crystal  space group  case  method  remark  calculated VBM–CBM gap [eV]
RbLi2Bi  R-3m  -  MN15-L  -  0.18
Cd3SSe2  P3m1  -  M06-2X  -  4.00
Sr3BiBr3  Pm-3m  -  HSE06  -  2.23
Mg2HfGeSe6  R3  -  rMS-RPBEl  -  0.16
ScPdNi4  F-43m  uniaxial strain ε = +3% along [110]  SG4  -  0.00
Al2In2PAsSb2  Fmm2  -  HSE06  -  0.87
AlBP2  R3m  at 6 GPa  GGA-PBEsol  doubtful: the gap is so narrow that the bands may be crossed or inverted  0.10
rhombohedral BiAlO3  -  strained +4.5% in shear between [1-100] and [11-20]  LDA  -  2.36